Calculated properties

HSE gives iridium(IV) fluoride (#43) (biaxially strained by +0.5% in the (100) plane) a maximum spin magnetic moment on a single atom of 0.737 μB.
WC gives CrIr5 (Cmmm) (spins up-up-down) a maximum spin magnetic moment on a single atom of 0.596 μB.